Calculations on a (001)-oriented NdP5 surface [#11] (5.2 Å thick layer) with DFT (r2SCAN) yield an ionization potential of 4.56 eV.
With BEEF-vdW, we obtain for a germanium-on-cobalt substitution in B2 CoFe [#221] (sublattice concentration 1/16) a density of states within about 0.4 eV of the Fermi level of 0.895 states/eV per atom, a spin polarisation near the Fermi level of -65.26 %, a net spin moment of the cell of 68.18 μB and a largest spin moment on one atom of 2.704 μB.
With DFT-PBEsol, we obtain for a neutral vacant gold site (site 3 of 3) in Au4Ba2Ga3Sn [#115] (30-atom supercell, referenced to the pure elements) a formation energy of 1.61 eV.
With DFT (r2SCAN), we obtain for a barium-on-potassium substitution in a sheet of Br4KOOs (sublattice concentration 1/4) a work function of 6.46 eV.
Calculations on GeSi2Ta3Zr3 [#189] with PET-OMAD-S (machine-learned potential) yield an elastic Debye temperature of 345.8 K.
Calculations on Ru5Ir3AgCu [P3m1] with PET-OMat-S (machine-learned potential) yield a formation energy of 0.16 eV per atom.
Calculations on SnTe3 [P4/nmm] with MS-PBEl (remark: doubtful: it includes the strain energy of another functional's geometry) yield a formation energy of -0.10 eV per atom.
Calculations on FrGaP [#71] with DFT (r2SCAN) yield a volume of 34.5 Å³ per atom.
With HISS, we obtain for a (11-20)-oriented 2H-CuO2Y surface [#194] (8.8 Å thick layer) an ionization potential of 5.12 eV.
With DFT (r2SCAN), we obtain for a (010)-oriented AgRhSr4 surface [#15] (14.4 Å thick layer) a work function of 2.63 eV.
With rVV10, we obtain for ZrSSe [Pmn21] a theoretical smallest direct gap of 0.730 eV.
With DFT (r2SCAN), we obtain for the (100) surface of ZrNbSb [Pnma] (14.7 Å film) a mean distance to the nearest neighbour of 2.815 Å, a distance between the film's outermost nuclei of 13.31 Å and a shortest distance between two atoms of 2.684 Å.
With DFT-PBEsol, we obtain for GaY4Zn3 [#166] a bulk modulus of 69 GPa.
Calculations on a manganese-on-iridium substitution in Al6CoCu2Ir [#156] (sublattice concentration 1/4) with DFT-PBEsol yield a substitution energy of 2.31 eV.
With evGW0@r²SCAN, we obtain for an oxygen-on-fluorine substitution (next to 8 F, 1 La, 1 Na and 2 Sr) in F6LaNaSr [#143] (O doping level: 8.33%) a theoretical gap between filled and empty levels of 5.922 eV.
With DFT-PBEsol, we obtain for Al substituting for As in La4BiAs2 [P21/m] (1 in 8) a density of states within about 0.4 eV of the Fermi level of 0.806 states/eV per atom.
Calculations on a neutral vacant iodine site in chromium(III) iodide [#162] (cell size N_atoms = 24) with r²SCAN0 yield a net spin moment of the cell of 19 μB and a largest spin moment on one atom of 3.678 μB.
Calculations on a neutral vacant rhodium site (next to 4 Pt, 4 Rh and 4 V) in PtRh2V [#40] (32-atom supercell, referenced to the pure elements) with PET-OMat-S (machine-learned potential) yield a formation energy of 1.94 eV.
Calculations on selenium(VI) oxide [#182] with TASK yield a theoretical band gap of 0.00 eV.
Calculations on Cs2OsO2F4 [I4/mmm] with DD-PBE0 (remark: doubtful) yield a theoretical widest gap near the Fermi level of 5.691 eV.
Calculations on a neutral vacant phosphorus site (site 1 of 2) in KMg2NaP2 [#99] (cell size N_atoms = 24) with HISS yield a theoretical gap between filled and empty levels of 0.000 eV.
With DFT (r2SCAN), we obtain for C2CrMo [#164] a density of states within about 0.4 eV of the Fermi level of 0.484 states/eV per atom.
With hybrid DFT (HSE06), we obtain for the (010) surface of MoBiO4 [Pnc2] (5.4 Å film) (remark: doubtful: this k-mesh is coarse for a metal) an ionization potential of 5.07 eV.
With r²SCAN+SOC, we obtain for Al2GaP3 [#20] (remark: doubtful: it includes the strain energy of another functional's geometry) a formation energy of -0.67 eV per atom.